Computed values

Task: estimate the DFT-PBEsol result for the band of the Si-O stretch of O bonded to Al and Si (mixed with the bend of OH bonded to Al and Si; one mode per cell) at the reacting site after the step O-SiMe3* + AlMe2(OiPr) → O-AlMe(OiPr)* + SiMe4 (earlier: SiMe3(NMe2) binds at O-H and loses NMe2 as HNMe2) on hydroxylated (101) face of α-cristobalite SiO₂ with 4.9 OH nm⁻² present as single silanols (1.6 nm² cell) (remark: not checked against measurements; the product may have lower forms; rough, from few k-points).
Answer: integrated IR absorption intensity per cell, summed over both in-plane polarisations 290 km/mol